With r²SCAN, we obtain for In5IrMg in P4/mmm, no. 123 a magnetic moment of 0.00 μB per atom.

With r²SCAN, we obtain for ordered CuBSe1.5S0.5 in C2, no. 5 a formation energy of -0.24 eV per atom.

With r²SCAN, we obtain for Al10Ru2Pr in Cmcm, no. 63 (remark: 4f levels left out) a calculated band gap of 0.00 eV.

With HSE06, we obtain for Ti3Sr2O8 in C2/m, no. 12 a calculated least direct gap of 4.67 eV and a calculated band gap with spin-orbit coupling of 4.49 eV.

With r2SCAN+rVV10, quasi-harmonic to first order, we obtain for ZrOTe in P4/nmm a mean linear thermal expansion at 300 K by r2SCAN of 11.0 10⁻⁶/K, a mean linear thermal expansion from 300 to 1000 K by r2SCAN of 11.6 10⁻⁶/K, a mean Grüneisen parameter at 300 K by r2SCAN of 0.68, a thermal pressure coefficient at 300 K by r2SCAN of 1.23 MPa/K, a thermal expansion along a at 300 K by r2SCAN of 9.0 10⁻⁶/K and a thermal expansion along b at 300 K by r2SCAN of 9.0 10⁻⁶/K.

With r²SCAN, we obtain for the (211) surface plane of In3Nb13 in Fm-3, no. 202 a surface energy of 2.17 J/m².

With r2SCAN+U, we obtain for FeGdO3 in Pnma, no. 62 a bulk modulus of 191 GPa. In the lab, FeGdO3 (Pnma) shows a bulk modulus of 182 GPa (FeGdO3-type perovskite, isothermal, from high-pressure compression).

With r2SCANh, of the electrons alone, at long wavelengths, we obtain for TaTiSbO6 in P-1, no. 2 a birefringence of 0.130 and a refractive index of 2.305.

Calculations on PdSeO4 in C2/c, no. 15 with r2SCAN+U yield a share of the heat-carrying phonons' scattering that is by four-phonon collisions at 300 K by the Boltzmann equation in r2SCAN+U of 30.6 %.

With r²SCAN, we obtain for AlRu3Gd2 in P63/mmc, no. 194 a volume of 18.2 Å³ per atom.

Calculations on Ga3S4 in Fd-3m, no. 227 with r²SCAN yield a formation energy of -0.61 eV per atom.

With r2SCAN+rVV10, we obtain for N2S3O in Cc, no. 9 a volume of 18.1 Å³ per atom.

Calculations on BeNaAs in P63/mmc, no. 194 with r2SCAN's bands fitted to HSE06's (with spin-orbit coupling) yield a band gap of the bands used, in HSE06 with spin-orbit coupling of 1.90 eV.

With r2SCAN+U, with HSE06's ε∞, we obtain for Gd2W2O9 in P21/c a highest vibration at Γ, with the longitudinal shift of 906 cm⁻¹ and a static birefringence of 2.33.

With r²SCAN, we obtain for ordered Cd0.75Zn0.25S in P-43m, no. 215 a density of 4.64 g/cm³, an energy above competing phases of 13 meV/atom and a cohesive energy of 2.89 eV/atom.

With r2SCAN+rVV10, we obtain for the (001) surface of RbSb2Se4 in P-1 a surface energy of 0.29 J/m².